Calculated properties

Crystal; Theory; Remark; Harmonic free energy of adsorption at 10 Pa (200 °C) [eV]; Harmonic free energy of adsorption at 10 Pa (300 °C) [eV]; Harmonic free energy of adsorption at 10 Pa (400 °C) [eV]
CH₃C(CH₂)CH₃ on Mo(110); optB88-vdW//rev-vdW-DF2; the same calculation in rev-vdW-DF2 missed its lab check on binding energies; -0.25; 0.02; 0.30